gaseous GeH3(OMe) was studied in PBE0-D3(BJ), where its d_min(Ge-H), central atom to ligand equals 1.521 angstrom, its r_max(Ge–H), central atom to ligand equals 1.533 angstrom, its central-atom-to-ligand Ge-O distance equals 1.776 angstrom, its intrinsic atomic orbital partial charge on the central germanium equals 0.75 e and its atoms-in-molecules (AIM) charge of the central Ge atom equals 1.68 e.

Within ωB97X-D3(BJ), gaseous GeH3(OiPr)⁻ (doublet, anion of: isopropoxygermane) (remark: the ion is at best metastable) is found to have a min. Ge-H distance (centre to ligand) of 1.567 angstrom, a longest Ge–H distance from the central atom to a ligand of 1.672 angstrom, a r(Ge-O) of 2.014 angstrom, a narrowest H–Ge–H angle of 97 degrees, a maximum H-Ge-H angle of 106 degrees and a θ_min(H–Ge–O) of 91 degrees.

gaseous GeH3(SMe)⁻ (doublet, anion of: (methanethiolato)germane) was studied in ωB97X-D3(BJ) (remark: the ion is at best metastable), where its min. Ge-H distance (centre to ligand) equals 1.571 angstrom, its longest Ge–H distance from the central atom to a ligand equals 1.637 angstrom, its r(Ge-S) equals 2.573 angstrom, its narrowest H–Ge–H angle equals 99 degrees, its maximum H-Ge-H angle equals 103 degrees and its θ_min(H–Ge–S) equals 93 degrees.